{"compound": "ordered Mg0.5Hg0.5S", "space_group": "P3m1", "method": "r²SCAN", "formation energy [eV per atom]": -0.87}